DFT results

[PBEsol] Ba2Mg2O2SeTe in P3m1: θ_D from the mean sound velocity = 249.2 K
[WC] HfAu2 in I4/mmm, no. 139: DOS within ~0.2 eV of E_F = 0.507 states/eV per atom, ⟨v_F⟩ = 3.076 10⁵ m/s
[r2SCAN] MgTaN2 in I4_1/amd, no. 141: DOS within ~0.2 eV of E_F = 0.202 states/eV per atom
[B3PW91] ordered In0.25Al0.75As0.25Sb0.75 in R3m, no. 160: atomic volume = 29.3 Å³ per atom
[r²SCAN+D3(BJ)-ATM] Hf2TaSe4Te2 in P3m1, -0.5% uniaxial strain along [1-100]: DOS within ~0.2 eV of E_F = 0.347 states/eV per atom, energy relative to the unstrained structure = 0.207 meV/atom, uniaxial stress (tension positive) = -0.499 GPa
[r2SCAN] TlVTe3 in C2221 (remark: without LO-TO splitting): highest optical phonon frequency at Γ = 294 cm^-1
[r²SCAN+SOC] ordered Ge1.5Si1.5C in Cm, no. 8: atomic volume = 15.5 Å³ per atom
[HSE06] PbZn2HgSe2Te2 in Cm: wavenumber of the lowest-lying optical phonon at the Brillouin zone centre (negative if imaginary) = 23.56 cm^-1